HSE06 hybrid DFT predicts that the (H$_{i}$–C$_{Al}$) defect complex in α-alumina (charge +1, spin 1/2, about C1 symmetry, nucleus: O with 1 C at 1.40 Å and 1 Al at 1.99 Å, 1.4 Å from the atom with the most spin) (remark: this charge is never the stable one) has a principal ¹⁷O hyperfine value (smallest in size) of -3.96 MHz, a principal ¹⁷O hyperfine value (middle in size) of -6.47 MHz, a principal ¹⁷O hyperfine value (largest in size) of -43.5 MHz and a core-polarization part of the isotropic ¹⁷O hyperfine coupling of 7.57 MHz.
HSE06 hybrid DFT gives B on Hf's site in monoclinic HfO2 (space group P21/c) (charge +1, spin 1, about C1 symmetry, nucleus: O with 3 Hf at 2.08 to 2.18 Å and 1 O at 2.19 Å, 4.69 Å from the atom with the most spin) (remark: a lower, rearranged state exists) a principal ¹⁷O hyperfine value (smallest in size) of -2.82 MHz, a principal ¹⁷O hyperfine value (middle in size) of -3.39 MHz, a principal ¹⁷O hyperfine value (largest in size) of -78.9 MHz and a core-polarization part of the isotropic ¹⁷O hyperfine coupling of 21.6 MHz.
HSE06 hybrid DFT gives As on Si's site next to interstitial H in α-quartz SiO2 (space group P3221) (charge +1, spin 1/2, about C1 symmetry, nucleus: O with 1 Si at 1.66 Å and 1 As at 1.73 Å, 1.73 Å from the atom with the most spin) (remark: this charge is never the stable one) a principal ¹⁷O hyperfine value (smallest in size) of -19.4 MHz, a principal ¹⁷O hyperfine value (middle in size) of -19.9 MHz, a principal ¹⁷O hyperfine value (largest in size) of -134 MHz and a core-polarization part of the isotropic ¹⁷O hyperfine coupling of 30.8 MHz.
HSE06 hybrid DFT predicts that the (Va$_{Zn}$–N$_{O}$) defect complex in InGaZnO$_{4}$ (IGZO) (space group P2/m, monoclinic) (Ga and Zn ordered in rows, charge -2, spin 1/2, on the O site with 2 Ga and 2 Zn at a mean 2.03 Å, about Cs symmetry, nucleus: O with 1 Ga at 2.06 Å and 3 In at 2.18 to 2.20 Å, 2.79 Å from the atom with the most spin, mean of 2 alike) has a principal ¹⁷O hyperfine value (smallest in size) of -4.81 MHz, a principal ¹⁷O hyperfine value (middle in size) of -5.11 MHz, a principal ¹⁷O hyperfine value (largest in size) of -16.9 MHz and a core-polarization part of the isotropic ¹⁷O hyperfine coupling of 2.91 MHz.